r2SCAN+rVV10 predicts that AlN (wurtzite), Ga content 16.7% and Gd content 16.7% of cation sites (zero pressure, single Al32Ga8Gd8N48 SQS realization, uniform (no nucleation or domain walls) switching through the layered hexagonal structure) (remark: not checked against measurements) has a transition-state energy for polarization switching, relative to the initial polar state of 290.8 meV per formula unit and an energy difference between the reversed and initial states at fixed dopant positions of 2.4 meV per formula unit.
r2SCAN meta-GGA gives Pca2₁ ZrO2 ((011)-oriented film under +2% epitaxial (biaxial) strain, coherent switching by the shift-across (SA) path through Pbcm) (remark: not checked against measurements) a transition-state energy for polarization switching, relative to the initial polar state of 145.6 meV per formula unit and a half of the polarisation reversal 2P_s along the c-axis of 72.2 μC/cm2.
HSE06 on r2SCAN+rVV10 geometries gives the polar Pca2₁ phase of ZrO2 with 6.25 cat.% Sr and 12.5 cat.% Ta (no applied stress, Zr26Ta4Sr2O64 quasirandom supercell (one configuration), homogeneous reversal via polar-spacer layer interchange) (remark: not checked against measurements; the band's highest image may be no saddle; may be too low, as this method's own top may lie elsewhere; another path to the same state is lower) a transition-state energy for polarization switching, relative to the initial polar state of 14.1 meV per formula unit.
DFT-LDA gives polar orthorhombic (Pca21) Hf0.5Zr0.5O2 with Sr on 3.12% of the cation sites and compensating vacancies on 1.56% of the O sites ((001) film at +3% biaxial strain, one quasi-random Zr16Hf15SrO63 cell, uniform polarization reversal with oxygen crossing the cation planes, through Pbcm) (remark: not checked against measurements) a transition-state energy for polarization switching, relative to the initial polar state of 139.2 meV per formula unit, an energy difference between the reversed and initial states at fixed dopant positions of 0.6 meV per formula unit and a half of the polarisation reversal 2P_s along the c-axis of 68.0 μC/cm2.
r2SCAN meta-GGA predicts that polar orthorhombic ZrO2 (space group Pca2_1) with 12.5% of the cations replaced by Gd and 6.25% of the anions replaced by F (zero stress, one Zr28Gd4O60F4 SQS supercell, coherent switching path through the t-phase) (remark: not checked against measurements; the tetragonal structure is distorted) has a transition-state energy for polarization switching, relative to the initial polar state of 43.3 meV per formula unit, an energy difference between the reversed and initial states at fixed dopant positions of 20.2 meV per formula unit and a half of the polarisation reversal 2P_s along the c-axis of 45.1 μC/cm2.
GGA-PBEsol gives polar orthorhombic Hf0.75Zr0.25O2 (space group 29) with a cation-site Ge fraction of 3.12% (zero external stress, single Hf23Zr8GeO64 SQS cell, concerted ferroelectric switching by O migration across the cation layers via Pbcm) (remark: not checked against measurements) a transition-state energy for polarization switching, relative to the initial polar state of 160.6 meV per formula unit, an energy difference between the reversed and initial states at fixed dopant positions of -0.3 meV per formula unit and a half of the polarisation reversal 2P_s along the c-axis of 71.3 μC/cm2.
r2SCAN+rVV10 gives polar orthorhombic (Pca21) HfO2 with Mg on 6.25% of the cation sites and W on 6.25% of the cation sites (stress-free, one quasi-random Hf28Mg2W2O64 cell, uniform polarization reversal with oxygen crossing the cation planes, through Pbcm) (remark: not checked against measurements) a transition-state energy for polarization switching, relative to the initial polar state of 149.7 meV per formula unit, an energy difference between the reversed and initial states at fixed dopant positions of 2.1 meV per formula unit and a half of the polarisation reversal 2P_s along the c-axis of 69.3 μC/cm2.
HSE06 on r2SCAN+rVV10 geometries gives wurtzite Zn0.67Mg0.33O with 4.17% Sr on the cation sublattice (zero pressure, single Zn30Mg16Sr2O48 SQS realization, uniform (no nucleation or domain walls) switching through the layered hexagonal structure) (remark: not checked against measurements) a transition-state energy for polarization switching, relative to the initial polar state of 79.3 meV per formula unit.
DFT-LDA gives polar Pca2₁ ZrO2 containing Ba on 6.25% of cation sites together with compensating O-site vacancies on 3.12% of O sites ((111) film, 0% biaxial strain, Zr30Ba2O62 SQS cell, homogeneous polarization switching via Pbcm with O crossing the cation planes) (remark: not checked against measurements) a transition-state energy for polarization switching, relative to the initial polar state of 114.6 meV per formula unit, an energy difference between the reversed and initial states at fixed dopant positions of 0.1 meV per formula unit and a half of the polarisation reversal 2P_s along the c-axis of 59.8 μC/cm2.
r2SCAN+rVV10 predicts that the polar Pca2₁ phase of HfO2 with 3.12 cat.% La and 3.12 cat.% V (zero external stress, single Hf30LaVO64 SQS cell, concerted ferroelectric switching by O migration across the cation layers via Pbcm) (remark: not checked against measurements) has a transition-state energy for polarization switching, relative to the initial polar state of 149.5 meV per formula unit, an energy difference between the reversed and initial states at fixed dopant positions of -1.0 meV per formula unit and a half of the polarisation reversal 2P_s along the c-axis of 71.8 μC/cm2.
r2SCAN+rVV10 predicts that wurtzite AlN with Zn on 16.7% of the cation sites and Hf on 16.7% of the cation sites ((0001) film at -2% biaxial strain, one quasi-random Al32Zn8Hf8N48 cell, uniform polarization reversal through the layered hexagonal structure) (remark: not checked against measurements) has a transition-state energy for polarization switching, relative to the initial polar state of 455.4 meV per formula unit, an energy difference between the reversed and initial states at fixed dopant positions of -8.2 meV per formula unit and a half of the polarisation reversal 2P_s along the c-axis of 131.8 μC/cm2.
HSE06 on r2SCAN+rVV10 geometries predicts that polar Pca2₁ Hf0.25Zr0.75O2 containing Sc on 6.25% of cation sites together with compensating O-site vacancies on 1.56% of O sites (zero stress, one Zr23Hf7Sc2O63 SQS supercell, coherent switching path through the t-phase) (remark: not checked against measurements) has a transition-state energy for polarization switching, relative to the initial polar state of 34.9 meV per formula unit.
HSE06 on r2SCAN+rVV10 geometries gives nitrogen-doped polar orthorhombic ZrO2 (space group Pca2_1), N on 3.12% of anion sites, compensating V_O on 1.56% of O sites ((001) orientation, -2% equibiaxial strain, Zr32O61N2 simulation cell, homogeneous switching through the tetragonal (T) phase) (remark: not checked against measurements) a transition-state energy for polarization switching, relative to the initial polar state of 32.2 meV per formula unit.
r2SCAN+rVV10 predicts that wurtzite GaN with Be on 16.7% of the cation sites and Ge on 16.7% of the cation sites (stress-free, one quasi-random Ga32Be8Ge8N48 cell, lowest unconstrained path found for polarization reversal in 48 formula units) (remark: not checked against measurements) has a transition-state energy for polarization switching, relative to the initial polar state of 103.7 meV per formula unit.
HSE06 on r2SCAN+rVV10 geometries gives the polar Pca2₁ phase of ZrO2 with 6.25 cat.% Ba and 6.25 cat.% W (zero external stress, single Zr28Ba2W2O64 SQS cell, concerted ferroelectric switching by O migration across the cation layers via Pbcm) (remark: not checked against measurements) a transition-state energy for polarization switching, relative to the initial polar state of 134.1 meV per formula unit.
r2SCAN meta-GGA gives polar orthorhombic (Pca21) HfO2 with N on 1.56% of the anion sites and F on 1.56% of the anion sites (stress-free, Hf32O62NF cell, uniform polarization reversal through the tetragonal structure) (remark: not checked against measurements) a transition-state energy for polarization switching, relative to the initial polar state of 86.0 meV per formula unit, an energy difference between the reversed and initial states at fixed dopant positions of 2.1 meV per formula unit and a half of the polarisation reversal 2P_s along the c-axis of 50.6 μC/cm2.
r2SCAN+rVV10 gives polar Pca2₁ Hf0.5Zr0.5O2 containing Pr on 6.25% of cation sites together with compensating O-site vacancies on 1.56% of O sites (no applied stress, Hf15Zr15Pr2O63 quasirandom supercell (one configuration), homogeneous reversal via polar-spacer layer interchange) (remark: not checked against measurements; the saddle didn't fully converge; the band's highest image may be no saddle; another path to the same state is lower) a transition-state energy for polarization switching, relative to the initial polar state of 92.2 meV per formula unit.
HSE06 on r2SCAN+rVV10 geometries gives ZrO2 in the polar orthorhombic phase (space group Pca2_1, No. 29) with uncompensated V_O on 3.12% of O sites ((001) film at +2% biaxial strain (Zr32O62 cell), uniform switching through the Pbcm phase, oxygen moving across the cation layers) (remark: not checked against measurements) a transition-state energy for polarization switching, relative to the initial polar state of 150.8 meV per formula unit.
r2SCAN+rVV10 predicts that polar Pca2₁ Hf0.5Zr0.5O2 containing Eu on 6.25% of cation sites together with compensating O-site vacancies on 1.56% of O sites (zero stress, one Hf15Zr15Eu2O63 SQS supercell, coherent switching path through the t-phase) (remark: not checked against measurements; the tetragonal structure is distorted) has a transition-state energy for polarization switching, relative to the initial polar state of 51.8 meV per formula unit, an energy difference between the reversed and initial states at fixed dopant positions of 24.4 meV per formula unit and a half of the polarisation reversal 2P_s along the c-axis of 48.6 μC/cm2.
DFT-LDA gives HfO2 (orthorhombic, Pca21, polar) with 6.25% of the anions replaced by S (no applied stress, Hf32O60S4 supercell, polarization reversed uniformly by way of the tetragonal phase) (remark: not checked against measurements; the tetragonal structure is distorted) a transition-state energy for polarization switching, relative to the initial polar state of 129.8 meV per formula unit, an energy difference between the reversed and initial states at fixed dopant positions of 0.0 meV per formula unit and a half of the polarisation reversal 2P_s along the c-axis of 66.1 μC/cm2.
r2SCAN meta-GGA gives polar orthorhombic (Pca21) HfO2 with uncompensated vacancies on 3.12% of the O sites ((111) film at +2% biaxial strain, Hf32O62 cell, uniform polarization reversal with the polar and spacer layers swapping roles) (remark: not checked against measurements; another path to the same state is lower) a transition-state energy for polarization switching, relative to the initial polar state of 59.3 meV per formula unit.
HSE06 on r2SCAN+rVV10 geometries gives polar Pca2₁ ZrO2 containing Er on 6.25% of cation sites together with compensating O-site vacancies on 1.56% of O sites ((111) film, biaxial strain ε = -2%, one Zr30Er2O63 quasirandom cell, lowest-lying unconstrained +P to −P path found, 32 f.u.) (remark: not checked against measurements) a transition-state energy for polarization switching, relative to the initial polar state of 21.8 meV per formula unit.
r2SCAN+rVV10 predicts that polar orthorhombic (Pca21) Hf0.5Zr0.5O2 with Sc on 6.25% of the cation sites and Cl on 3.12% of the anion sites (stress-free, one quasi-random Hf15Zr15Sc2O62Cl2 cell, uniform polarization reversal with oxygen crossing the cation planes, through Pbcm) (remark: not checked against measurements) has a transition-state energy for polarization switching, relative to the initial polar state of 124.0 meV per formula unit, an energy difference between the reversed and initial states at fixed dopant positions of 2.5 meV per formula unit and a half of the polarisation reversal 2P_s along the c-axis of 63.1 μC/cm2.
r2SCAN+rVV10 predicts that polar orthorhombic (Pca21) HfO2 with Li on 6.25% of the cation sites and compensating vacancies on 4.69% of the O sites (stress-free, one quasi-random Hf30Li2O61 cell, uniform polarization reversal through the tetragonal structure) (remark: not checked against measurements; the tetragonal structure is distorted) has a transition-state energy for polarization switching, relative to the initial polar state of 24.5 meV per formula unit, an energy difference between the reversed and initial states at fixed dopant positions of 7.3 meV per formula unit and a half of the polarisation reversal 2P_s along the c-axis of 40.1 μC/cm2.